Ti₅AlSn₂ (I4/mcm, #140) by PET-OMat-S (machine-learned potential) => energy of formation -0.4 eV/atom
RbAlSbH (R3m) by r2SCAN => energy of formation -0.5 eV/atom